φ-In2Ag in I4/mcm, +1.5% uniaxial strain along [001]
functional: DFT-PBEsol
density of electronic states g(E) within roughly 0.2 eV on either side of the Fermi level: 0.382 states/eV per atom

Sb4SSe5 in C2/m, -3.6% biaxial strain in the (001) plane
functional: HSE12s
density of electronic states g(E) within roughly 0.2 eV on either side of the Fermi level: 0.144 states/eV per atom

cubic perovskite SrNbO3 in Pm-3m, -0.8% biaxial strain in the (111) plane
functional: LAK
density of electronic states g(E) within roughly 0.2 eV on either side of the Fermi level: 0.243 states/eV per atom

Pt7V in Fm-3m, at 2 GPa
functional: DFT-r2SCAN
density of electronic states g(E) within roughly 0.2 eV on either side of the Fermi level: 1.273 states/eV per atom
near-E_F spin polarization: 28.86 %
maximum local spin moment: 1.954 Bohr magnetons